Calculated properties

formula, case, functional, remark, "Eem for electron capture at q = +2 (vertical, if radiative) [eV]", vertical absorption energy for exciting an electron from the defect at charge +1 to the conduction band [eV]
baddeleyite-type HfO2, "Ir_Hf, spin state with total moment 3 μB for defect charge +2 and 2 μB for defect charge +1, metastable form of the defect at charge +1", HSE06 hybrid DFT, the spin is unsure; such energies were too low in their lab check, 3.97, 5.59